DFT results

| formula | symmetry | case | theory | calculated minimum direct band gap [eV] |
|---|---|---|---|---|
| orthorhombic SrPbPI | Pmm2, #25 | using the BaPbPI cell parameters | PBE0 | 2.294 |
| monoclinic La₄S₅O | Cm, #8 | - | HSE06@PBE | 3.763 |